crystal & symmetry & theory & result \\
\hline
Y2PdAg3 & Pmm2 & r2SCAN & yttrium 4d occupation number per atom 2.0; barycentre of the filled part of the Y 4d band referenced to the Fermi energy -2.20 eV; palladium 4d occupation number per atom 9.4; barycentre of the filled part of the Pd 4d band referenced to the Fermi energy -2.92 eV; silver 4d occupation number per atom 9.8; barycentre of the filled part of the Ag 4d band referenced to the Fermi energy -5.10 eV \\
SrGa₂Te₂Se₂ & Cccm, #66 & r2SCAN+rVV10 & gallium 4s occupation number per atom 1.1; DOS-weighted average of E − E_VBM over occupied Ga 4s states -6.61 eV; gallium 4p occupation number per atom 1.8; tellurium 5s occupation number per atom 1.7; DOS-weighted average of E − E_VBM over occupied Te 5s states -10.42 eV; tellurium 5p occupation number per atom 4.5 \\
Sr₂CeMnO₆ & P2₁/c, #14 & r2SCAN+U & oxygen 2p occupation number per atom 5.0; DOS-weighted average of E − E_VBM over occupied O 2p states -1.67 eV \\
olivine-type beryllium aluminate & - & r2SCAN & aluminum 3p occupation number per atom 0.7; DOS-weighted average of E − E_VBM over occupied Al 3p states -3.59 eV; oxygen 2p occupation number per atom 5.1; DOS-weighted average of E − E_VBM over occupied O 2p states -2.55 eV \\
V₅Mo₄Fe & P4/mmm, #123 & r2SCAN & vanadium 3d occupation number per atom 3.9; barycentre of the filled part of the V 3d band referenced to the Fermi energy -1.78 eV; molybdenum 4d occupation number per atom 5.4; barycentre of the filled part of the Mo 4d band referenced to the Fermi energy -2.25 eV; iron 3d occupation number per atom 6.7; barycentre of the filled part of the Fe 3d band referenced to the Fermi energy -2.82 eV \\
Sr3La3YTe8 & R-3m & r2SCAN+rVV10 & lanthanum 5d occupation number per atom 2.0; lanthanum 4f occupation number per atom 0.2; barycentre of the filled part of the La 4f band referenced to the Fermi energy -2.80 eV; yttrium 4d occupation number per atom 1.9; tellurium 5s occupation number per atom 1.7; barycentre of the filled part of the Te 5s band referenced to the Fermi energy -11.90 eV \\
Mg₂Pd₃Sn & Cmmm, #65 & r2SCAN & palladium 4d occupation number per atom 9.6; barycentre of the filled part of the Pd 4d band referenced to the Fermi energy -3.30 eV; tin 5s occupation number per atom 1.4; barycentre of the filled part of the Sn 5s band referenced to the Fermi energy -8.21 eV; tin 5p occupation number per atom 3.0; barycentre of the filled part of the Sn 5p band referenced to the Fermi energy -3.83 eV \\
C₂₈H₂₈P₆ & P1̄, #2 & r2SCAN+rVV10 & carbon 2p occupation number per atom 3.1; DOS-weighted average of E − E_VBM over occupied C 2p states -5.14 eV; hydrogen 1s occupation number per atom 0.7; DOS-weighted average of E − E_VBM over occupied H 1s states -5.71 eV; phosphorus 3p occupation number per atom 3.2; DOS-weighted average of E − E_VBM over occupied P 3p states -2.85 eV \\